DFT results

When an ordered monolayer of the carboxylic acid C12H24O2 (R-COOH → RCOO* + H*, R = undecyl, H* on a surface anion) on pristine (-111) facet of monoclinic-phase ZrO<sub>2</sub> (2.25 molecules per nm², 1 per cell) is calculated with rev-vdW-DF2 (remark: not checked against measurements), the ΔE<sub>rxn</sub> per molecule (vs uncoated surface + gas, negative if favourable) is -3.08 eV and the monolayer formation energy per unit area from the uncoated surface and the gas (negative if favourable) is -7.0 eV/nm². When an ordered monolayer of the thiol C6H6S (R-SH → RS* + ½ H2, R = phenyl) on clean Ni(111) (3.21 molecules per nm², 1 per cell) is calculated with BEEF-vdW on rev-vdW-DF2 geometries (remark: not checked against measurements; a ring has leant over, and binds through its carbons), the ΔE<sub>rxn</sub> per molecule (vs uncoated surface + gas, negative if favourable) is -0.98 eV. We ran r2SCAN+rVV10 on rev-vdW-DF2 geometries on an ordered monolayer of the thiol C11H25NS (R-SH → RS* + H*, R = 11-aminoundecyl, H* on a surface anion) on bare wurtzite ZnO(10-10) (3.98 molecules per nm², 2 per cell) (remark: not checked against measurements) and found that its ΔE<sub>rxn</sub> per molecule (vs uncoated surface + gas, negative if favourable) is -2.92 eV. When an ordered monolayer of the phosphonic acid C12H24F3O3P (R-PO(OH)2 → RPO3H* + H*, R = 12,12,12-trifluorododecyl, H* on a surface anion) on bare rutile SnO<sub>2</sub>(110) (4.66 molecules per nm², 2 per cell) is calculated with optB88-vdW on rev-vdW-DF2 geometries (remark: not checked against measurements; sensitive to the slab's thickness; not every molecule is bonded to the surface), the ΔE<sub>rxn</sub> per molecule (vs uncoated surface + gas, negative if favourable) is -4.03 eV. When an ordered monolayer of the carboxylic acid C12H25NO2 (R-COOH → RCOO* + ½ H2, R = 11-aminoundecyl) on clean Cu(100) (3.94 molecules per nm², 1 per cell) is calculated with BEEF-vdW on rev-vdW-DF2 geometries (remark: not checked against measurements), the ΔE<sub>rxn</sub> per molecule (vs uncoated surface + gas, negative if favourable) is -1.33 eV and the φ (uncoated substrate) is 4.73 eV. When an ordered monolayer of the carboxylic acid C13H10O2 (R-COOH → RCOO* + ½ H2, R = biphenyl-4-yl) on bare Ag(111) (3.97 molecules per nm², 2 per cell) is calculated with rev-vdW-DF2 (remark: not checked against measurements), the ΔE<sub>rxn</sub> per molecule (vs uncoated surface + gas, negative if favourable) is -0.88 eV, the monolayer formation energy per unit area from the uncoated surface and the gas (negative if favourable) is -3.5 eV/nm² and the φ (uncoated substrate) is 4.78 eV. When an ordered monolayer of the phosphonic acid C7H9O3P (R-PO(OH)2 → RPO3H* + ½ H2, R = benzyl) on unfunctionalized TiN(100) (4.48 molecules per nm², 2 per cell) is calculated with BEEF-vdW on rev-vdW-DF2 geometries (remark: not checked against measurements), the ΔE<sub>rxn</sub> per molecule (vs uncoated surface + gas, negative if favourable) is -2.74 eV and the φ (uncoated substrate) is 3.14 eV. When an ordered monolayer of the phosphonic acid C18H39O3P (R-PO(OH)2 → RPO3H* + ½ H2, R = octadecyl) on bare CoSi2(111), ending in a Si-Co-Si trilayer (3.28 molecules per nm², 2 per cell) is calculated with rev-vdW-DF2 (remark: not checked against measurements), the ΔE<sub>rxn</sub> per molecule (vs uncoated surface + gas, negative if favourable) is -3.32 eV, the monolayer formation energy per unit area from the uncoated surface and the gas (negative if favourable) is -10.9 eV/nm² and the φ (uncoated substrate) is 5.32 eV. When an ordered monolayer of C6H6O (R-OH → RO* + H*, R = phenyl, H* on a surface anion) on bare MgO(100) (3.79 molecules per nm², 2 per cell) is calculated with r2SCAN+rVV10 on rev-vdW-DF2 geometries (remark: not checked against measurements; protons moved, so the layer isn't quite the equation's product), the ΔE<sub>rxn</sub> per molecule (vs uncoated surface + gas, negative if favourable) is -1.28 eV. When an ordered monolayer of the thiol C11H24OS (R-SH → RS* + ½ H2, R = 11-hydroxyundecyl) on clean Au(111) (5.49 molecules per nm², 2 per cell) is calculated with optB88-vdW on rev-vdW-DF2 geometries (remark: not checked against measurements; without the metal adatoms that real thiolates bind; without the herringbone reconstruction), the ΔE<sub>rxn</sub> per molecule (vs uncoated surface + gas, negative if favourable) is -1.77 eV. When an ordered monolayer of the phosphonic acid C6H6F9O3P (R-PO(OH)2 → RPO3H* + ½ H2, R = 1H,1H,2H,2H-perfluorohexyl) on bare Rh(111) (3.22 molecules per nm², 2 per cell) is calculated with optB88-vdW on rev-vdW-DF2 geometries (remark: not checked against measurements), the ΔE<sub>rxn</sub> per molecule (vs uncoated surface + gas, negative if favourable) is -2.16 eV. We ran rev-vdW-DF2 on an ordered monolayer of the phosphonic acid C4H11O3P (R-PO(OH)2 → RPO3H* + ½ H2, R = butyl) on clean Nb(110) (3.72 molecules per nm², 2 per cell) (remark: not checked against measurements) and found that its ΔE<sub>rxn</sub> per molecule (vs uncoated surface + gas, negative if favourable) is -3.35 eV, its monolayer formation energy per unit area from the uncoated surface and the gas (negative if favourable) is -12.5 eV/nm² and its φ (uncoated substrate) is 4.70 eV.